Computed values

| crystal | space group | system | experiment | functional | remark | result |
|---|---|---|---|---|---|---|
| monoclinic ordered Sr0.5Ca0.5N2 | #5 | Ba atom occupying a Ca lattice site, 11.1% Ba | - | WC | - | density of states within about 0.4 eV of the Fermi level 0.459 states/eV per atom |
| triclinic AgTl2AsSe4 | #1 | neutral As on the Se site (site 3 of 4), 32-atom cell, from the pure elements | - | MACE-MPA-0 (machine-learned potential) | - | formation energy 0.46 eV |
| Y4PdGa12 | Im-3m | neutral Ga-on-Y antisite, 34-atom cell, from the pure elements | - | DFT (PBEsol) | doubtful | formation energy 3.40 eV |
| tetragonal ordered Mg0.75Zn0.25O (100) | #129 | 6.0 Å film | - | r2SCAN+rVV10 | - | calculated smallest direct gap 1.690 eV |
| cubic TiAuCuIn (110) | #216 | 6.8 Å film | - | r2SCAN meta-GGA | - | work function 4.63 eV |
| rhombohedral Ca2IrSi | #160 | neutral Si vacancy, 28-atom cell | - | HSE06 hybrid DFT | - | density of states within about 0.4 eV of the Fermi level 0.526 states/eV per atom |
| triclinic La2W2O9 | #2 | - | formation enthalpy -3707 kJ/mol | DFT-LDA | doubtful: it includes the strain energy of another functional's geometry | formation energy -3.15 eV per atom |
| double perovskite MgLa2GeO6 | - | - | - | RS-DDH | - | calculated widest gap near the Fermi level 6.570 eV; calculated gap between filled and empty levels 6.570 eV |
| AcCN2F | P21/m | (010) surface, 12.3 Å film | - | HSE06 hybrid DFT | - | electron affinity 0.96 eV |
| monoclinic Hf3VS8 | #10 | Nb atom occupying a Hf lattice site (site 1 of 3), 1 in 6 | - | HSE06+D3(BJ) | - | density of states within about 0.4 eV of the Fermi level 0.179 states/eV per atom; spin polarisation near the Fermi level 64.88 %; net spin moment of the cell 2.928 μB; largest spin moment on one atom 1.235 μB |
| monoclinic Ag3Cu2Al5 | #8 | Ga atom occupying an Al lattice site (next to 1 Ag, 6 Al and 5 Cu), 1 in 15 | - | HSE06 hybrid DFT | - | substitution energy 0.12 eV |
| tetragonal MgNi2P2 | #139 | - | - | HSE06 hybrid DFT | doubtful: it includes the strain energy of another functional's geometry | formation energy -0.61 eV per atom |